Task: estimate the HSE06 result for Sr₃P₄ (strontium phosphide) (Fdd2, No. 43).
Answer: calculated energy band gap 1.49 eV